First-principles data

* HgCdSSe (space group P63mc): WC theoretical electronic band gap 0.00 eV
* Au2InGaS4 (space group I-4): optB88-vdW theoretical electronic band gap 0.00 eV
* tetragonal SrCuPb (space group I4$_{1}$md): PBEsol theoretical electronic band gap 0.00 eV
* rhombohedral PdPtH$_{6}$ (space group R$\bar{3}$), +0.8% biaxial strain in the (10-10) plane: r²SCAN+SOC theoretical electronic band gap 0.00 eV
* triclinic K$_{6}$B$_{2}$Sb$_{3}$As (space group P1): r²SCANh theoretical electronic band gap 1.87 eV
* trigonal GaSnIO$_{6}$ (space group P312): GW (G₀W₀@r²SCAN) theoretical electronic band gap 2.56 eV
* rhombohedral Mg$_{2}$Zn$_{3}$Al (space group R$\bar{3}$m), +1.6% biaxial strain in the (0001) plane, other dimensions held: HSE06 theoretical electronic band gap 0.00 eV
* NaCuS (space group P-6m2): LDA theoretical electronic band gap 0.25 eV
* PtZn (space group P4/nmm): HISS+SOC theoretical electronic band gap 0.00 eV
* tetragonal silver lanthanum double molybdate (space group I$\bar{4}$), at 15 GPa: r2SCAN theoretical electronic band gap 2.29 eV
* rhombohedral Sb$_{2}$Ga$_{2}$Al$_{3}$As$_{7}$ (space group R3m): HSE06 theoretical electronic band gap 0.00 eV
* orthorhombic BaLaAgS$_{3}$ (space group Cmcm), -3% uniaxial strain along [001]: DD-RSH-CAM theoretical electronic band gap 3.20 eV
* orthorhombic V$_{2}$W (space group Fmmm): HSE06 theoretical electronic band gap 0.00 eV
* Ga5P4Sb (space group Imm2), +1% biaxial strain in the (100) plane: HSE06 theoretical electronic band gap 1.26 eV
* tetragonal Cu$_{5}$SnSi (space group P4/mmm): HISS theoretical electronic band gap 0.00 eV
* monoclinic ordered Na$_{0.5}$Li$_{0.5}$AuF$_{4}$ (space group C2/m): GLLB-SC theoretical electronic band gap 4.06 eV
* rhombohedral ordered PbS$_{0.2}$Se$_{0.4}$Te$_{0.4}$ (space group R$\bar{3}$m): SOGGA11-X theoretical electronic band gap 2.20 eV
* rhombohedral Y$_{6}$MoO$_{12}$ (space group R$\bar{3}$): HSE06 theoretical electronic band gap 3.65 eV
* PbClI (space group Pnma): evGW0@PBEsol theoretical electronic band gap 3.52 eV
* wurtzite MgO (space group P63mc): WC theoretical electronic band gap 3.43 eV; vs lab value: MgO (rock salt, Fm-3m): band gap 7.7 eV
* orthorhombic ordered Al$_{0.25}$In$_{0.25}$Ga$_{0.5}$OF (space group Amm2): LDA theoretical electronic band gap 1.97 eV
* hexagonal SrNiP (space group P$\bar{6}$m2): HSE06 theoretical electronic band gap 0.00 eV
* monoclinic MgPb$_{2}$SnSe$_{4}$ (space group C2/m), at 2 GPa: HSE06 theoretical electronic band gap 0.60 eV
* tetragonal RbLiSe (space group P4/nmm), on the lattice of KLiSe: GW (G₀W₀@PBE) theoretical electronic band gap 4.35 eV